bare Al(111), ordered monolayer of the sulfonic acid C18H38O3S (R-SO3H → RSO3* + ½ H2, R = octadecyl) / r2SCAN+rVV10 on rev-vdW-DF2 geometries (remark: this kind of calculation missed its lab check) / packing density with the lowest energy per molecule (out of 3.63, 4.15 and 4.84): 3.63 molecules/nm²
bare wurtzite ZnO(10-10), ordered monolayer of the alcohol C12H26O (R-OH → RO* + H*, R = dodecyl, H* on a surface anion) / r2SCAN+rVV10 on rev-vdW-DF2 geometries (remark: this kind of calculation missed its lab check; at one density or more, protons moved, so the layer isn't quite the equation's product) / packing density with the lowest energy per molecule (out of 2.98, 3.98 and 4.47): 2.98 molecules/nm²
bare (-111) surface of the monoclinic polymorph of ZrO2, ordered monolayer of C6H6O (R-OH → RO* + H*, R = phenyl, H* on a surface anion) / BEEF-vdW on rev-vdW-DF2 geometries (remark: this kind of calculation missed its lab check) / packing density with the lowest energy per molecule (out of 2.25 and 4.51): 2.25 molecules/nm²
bare NiAl(110) surface, ordered monolayer of the phosphonic acid C12H27O3P (R-PO(OH)2 → RPO3H* + ½ H2, R = dodecyl) / BEEF-vdW on rev-vdW-DF2 geometries (remark: this kind of calculation missed its lab check) / packing density with the lowest energy per molecule (out of 3.46 and 4.33): 4.33 molecules/nm²